First-principles data

ZrTiI4, neutral Zr vacancy in a sheet, 36-atom cell by DFT-r2SCAN => electron affinity χ 3.93 eV
BaRhB (101) surface in #129, thickness t = 10.8 Å by DFT-r2SCAN (remark: doubtful) => near-Fermi-level density of states (DOS, window half-width ≈ 0.2 eV) 0.655 states/eV per atom
NiHfAs2 in Pnma, (001) surface, 19.4 Å film by optB88-vdW (remark: doubtful: it includes the strain energy of another functional's geometry) => γ_surf 1.47 J m⁻²
MoGaO4 (110) surface in #109, thickness t = 6.9 Å by optB88-vdW => near-Fermi-level density of states (DOS, window half-width ≈ 0.2 eV) 0.275 states/eV per atom, spin polarization ratio near the Fermi energy -6.28 %, maximum spin magnetic moment on a single atom 0.948 Bohr magnetons
FrNa2P in #59, substitutional carbon on the phosphorus site, substitution level 1/8 by DFT-PBEsol => total magnetic moment per cell 1.074 Bohr magnetons, maximum spin magnetic moment on a single atom 0.780 Bohr magnetons
CePdIn4 (110) surface in #63, thickness t = 4.4 Å by DFT-r2SCAN (remark: doubtful: differences from other cells or methods may come from unequal k-meshes, smearings or other settings) => spin polarization ratio near the Fermi energy 17.39 %
calcium iridate (0001) surface in #148, thickness t = 9.7 Å by DFT-HSE06 => electron affinity χ 5.07 eV
PtCu5Zn6 in Immm, (001) surface, 17.2 Å film by DFT-PBEsol => calculated band gap 0.00 eV